TiMo₂S₆, 2D slab by DFT-PBEsol → average DOS within approximately ±0.2 eV of the Fermi level 0.225 states/eV per atom